Simulation summary

r²SCAN+rVV10 predicts that the etch step (*Si)2(*SiCl)Si• + PF5(g) → (*Si)2(*SiCl)SiF + PF4(g) (the dangling bond taking F from PF5) on Si(100)-(2×1), with one Cl on each dimer atom (1.18 nm² cell) has a new Si-F bond length in the product of 1.60 angstrom.